Computed values

| formula | space group | case | functional | remark | defect formation energy [eV] |
|---|---|---|---|---|---|
| MgZnSe2 | P3m1 | neutral Zn vacancy (site 1 of 3), 36-atom cell, from the pure elements | vdW-DF | doubtful: it includes the strain energy of another functional's geometry | 3.7 |
| Br3CsV | P63/mmc, No. 194 | neutral bromine vacancy defect, 30-atom cell, from the pure elements | DFT-PBEsol | not the ground state | 3.3 |
| C3Hf4N | Pm-3m, No. 221 | neutral hafnium vacancy defect (next to 4 C and 2 N), 32-atom cell, from the pure elements | PET-OMat-S (machine-learned potential) | - | 6.5 |
| I2MgO6 | P3, No. 143 | neutral interstitial lithium, 27-atom cell, from the pure elements | DFT (r2SCAN) | doubtful: it includes the strain energy of another functional's geometry | -1.4 |
| AlSb | - | neutral antimony vacancy defect, 32-atom cell, Sb-rich | PET-OMat-S (machine-learned potential) | - | 3.3 |
| N3Sc2Y | P-3m1, No. 164 | neutral nitrogen vacancy defect (next to 6 Sc), 24-atom cell, from the pure elements | PET-OMat-S (machine-learned potential) | - | 3.4 |
| AlGaInSb3 | P3m1, No. 156 | neutral aluminum vacancy defect, 24-atom cell, from the pure elements | r2SCAN+D4 | doubtful: it includes the strain energy of another functional's geometry | 2.5 |
| Al9Nb3Ti4 | P4/mmm, No. 123 | neutral niobium vacancy defect (site 1 of 2), 32-atom cell, from the pure elements | MS2 | doubtful: it includes the strain energy of another functional's geometry | 1.8 |
| Pb5S4Se2Sn | P1, No. 1 | neutral lead vacancy defect (site 2 of 5), 36-atom cell, from the pure elements | r2SCAN+SOC | doubtful: it includes the strain energy of another functional's geometry | 1.3 |
| MgO6Sn3Zn2 | Pm, No. 6 | neutral tin vacancy defect (site 3 of 3), 24-atom cell, from the pure elements | PBE+D3(BJ) | - | 1.9 |
| Ge5Si | Cm | neutral Si vacancy, under +1% of biaxial strain in the (001) plane, 30-atom cell, Si-rich | DFT-PBE | doubtful: it includes the strain energy of another functional's geometry | 2.1 |
| C15 HfZn2 | - | neutral interstitial boron, 24-atom cell, Zn-rich | DFT-PBEsol | - | 1.4 |
| Hg2S3Zn | P3m1, No. 156 | neutral mercury vacancy defect (site 1 of 2), 24-atom cell, from the pure elements | DFT-PBE | - | 2.2 |
| Zr3PtS4Te4 | Pm | neutral Zr vacancy (site 2 of 3), 24-atom cell, from the pure elements | PET-OMat-S (machine-learned potential) | doubtful: it includes the strain energy of another functional's geometry | 5.2 |
| AsIn3P2 | P3m1, No. 156 | neutral indium vacancy defect (next to 3 As and 1 P), 24-atom cell, from the pure elements | PET-OMat-S (machine-learned potential) | - | 3.3 |
| AuLa4LiO8 | Cmmm, No. 65 | neutral lanthanum vacancy defect (site 2 of 2), 28-atom cell, from the pure elements | DFT-PBEsol | - | 13.3 |
| AlC2GaSc6 | P4/mmm, No. 123 | neutral scandium vacancy defect (site 1 of 3), 30-atom cell, from the pure elements | DFT-PBEsol | - | 4.6 |
| As3GaIn2 | P3m1, No. 156 | neutral interstitial hydrogen, 24-atom cell, from the pure elements | DFT (LDA) | doubtful: it includes the strain energy of another functional's geometry | 0.8 |
| N3NbTa2 | R32, No. 155 | neutral tantalum vacancy defect, 24-atom cell, from the pure elements | DFT-PBEsol | doubtful: it includes the strain energy of another functional's geometry | 4.0 |
| MoNbS8W2 | P-6m2, No. 187 | neutral sulfur-on-tungsten antisite, 36-atom cell, from the pure elements | r2SCAN+SOC | doubtful: it includes the strain energy of another functional's geometry | 6.5 |
| MgGa3 | P63/mmc | neutral Mg vacancy, 24-atom cell, Mg-rich | DFT (r2SCAN) | doubtful | 0.2 |
| Ag3AsCa3P2 | P3, No. 143 | neutral phosphorus vacancy defect (next to 6 Ag and 3 Ca), 27-atom cell, from the pure elements | PW91 | doubtful: it includes the strain energy of another functional's geometry | 1.9 |
| Al4As3P | P-43m, No. 215 | neutral aluminum vacancy defect, 32-atom cell, from the pure elements | TPSS | doubtful: it includes the strain energy of another functional's geometry | 4.4 |
| CdGe2SnTe2 | R3m, No. 160 | neutral tellurium vacancy defect (next to 3 Sn), 24-atom cell, from the pure elements | PET-OMAD-S (machine-learned potential) | doubtful: it includes the strain energy of another functional's geometry | 0.7 |
| HfO4Zr | Pc, No. 7 | neutral oxygen vacancy defect (site 4 of 4), 24-atom cell, from the pure elements | DFT-PBEsol | doubtful: it includes the strain energy of another functional's geometry | 6.6 |
| AuBe5-type ZrNi5 | F-43m | neutral Ni vacancy (16-fold site), 24-atom cell, Zr-rich | AM05 | doubtful: it includes the strain energy of another functional's geometry | 1.3 |
| Ge3Si13 | Pm | neutral Ge-on-Si antisite (site 12 of 13), 32-atom cell, Si-rich | MACE-MPA-0 (machine-learned potential) | - | 0.0 |
| GeO4Si | Pmmm, No. 47 | neutral silicon-on-germanium antisite (site 2 of 2), 36-atom cell, from the pure elements | PBE+D3 | doubtful: it includes the strain energy of another functional's geometry | -3.5 |
| BiInSe3 | - | neutral indium vacancy defect in a sheet, 35-atom cell, from the pure elements | MACE-MPA-0 (machine-learned potential) | - | 3.1 |
| GeSi5Sn6 | P1, No. 1 | neutral silicon vacancy defect (site 1 of 5), 24-atom cell, from the pure elements | DFT (r2SCAN) | doubtful | 1.1 |
| Cu3Au-type MnPt3 | - | neutral interstitial hydrogen, 32-atom cell, Mn-rich | DFT-PBE | - | 0.5 |
| BiS2Tl | R-3m, No. 166 | neutral sulfur-on-bismuth antisite, 28-atom cell, from the pure elements | MACE-MPA-0 (machine-learned potential) | - | 2.8 |